CCHCHCO adsorbed on the Rh(111) surface precovered with 6.0 × 10^14 O atoms/cm², lateral cell area: 1.01 nm²
functional: optB88-vdW//rev-vdW-DF2
remark: the same calculation in rev-vdW-DF2 missed its lab check on clean surfaces; the layer rearranges into a higher form than its reference, and a lower one may exist
formation energy taking CH4(g), H2O(g) and H2(g) as reference states: 5.11 eV
change in adsorption energy relative to the clean surface (positive = weaker binding): 0.83 eV

SnO2 (P42/mnm) heavily doped with Ta to 1.1×10²¹ cm⁻³ (4.17% substitution of Sn), periodic charge-neutral doping, pristine r2SCAN lattice constants, SOC not included
functional: r2SCAN
remark: not checked against measurements
ΔE_V on doping (host-core aligned): -0.045 eV
valence-band-edge spectral weight after doping: 99 %
VBM weight on Ta: 0.0 %
energy shift of the bottom of the conduction band on doping, with the cores of the host atoms lined up: 0.074 eV
Bloch spectral weight of the CB edge: 97 %
Ta character at the bottom of the conduction band: 1.1 %